Computed values

[r2SCAN meta-GGA] Ac3O4I (P4/mmm), Te substituting for I, 1 in 4: ΔE_sub = 2.24 eV